Crystal  Space group  Method  CIELAB lightness  CIELAB a*  b* coordinate in CIELAB colour space  C* (CIELAB color)
SnIn₁₅Mg₄  P4/mmm, tetragonal  r²SCAN  96  0.00  0.00  0.00
Ga₃PdRhSc₃Ge  P-6, hexagonal  r²SCAN  77  2  3  3
Bi₃Au₈Ca  R3m, rhombohedral  r²SCAN  81  1  1  2
AlRhNb₆  Pm-3, cubic  r²SCAN  84  2  1  2
ZnAg₂Pt₅B₂  P4/mbm, tetragonal  r²SCAN  78  1  2  3
La₄Sb₂N  I4/mmm, tetragonal  r2SCAN+rVV10  63  -3  1  3
Ca₂SiN₂  Cmce, orthorhombic  r²SCAN  49  -1  -6  6
IrMoTa₆  I4/mmm, tetragonal  r²SCAN  79  1  2  2
Ir₄WV₃  Cmmm, orthorhombic  r²SCAN  82  -1  -1  2
BaMgZn2Ga  Imm2  r²SCAN  79  -3  1  3
MoW₆V  Cmmm, orthorhombic  r²SCAN  79  1  2  3
Sn₄Ir₃  R-3m, rhombohedral  r²SCAN  74  1  5  5
Sc5Mg2Ni2Cu  P4/mbm  r²SCAN  77  2  -1  2
Ga₆Rh₄Sr  P-6m2, hexagonal  r²SCAN  82  2  3  3
GaZn₃Ir₂Ba₂  Cm, monoclinic  r²SCAN  79  0.00  4  4
Ba2TmReO6  Fm-3m  r²SCAN  43  -1  -6  6
Zn₁₁Sr₃  Immm, orthorhombic  r²SCAN  85  0.00  -2  2
Zr2Au3  P4/nmm  r²SCAN  78  -2  2  3
Ga₄Zn₃MgBa₂  P-4m2, tetragonal  r²SCAN  77  -1  -2  2
γ-MoC  P-6m2, hexagonal  r²SCAN  76  1  -5  5
Mo₄W₃Nb  Pmmm, orthorhombic  r²SCAN  79  2  -1  3
Ta2NiTeSe4  Cmcm  r2SCAN+rVV10  68  -5  3  6
Hf₂Si  P6₃/mmc, hexagonal  r²SCAN  78  0.00  1  1
Mg4Ag5Ga2  P2/m  r²SCAN  91  -1  0.00  1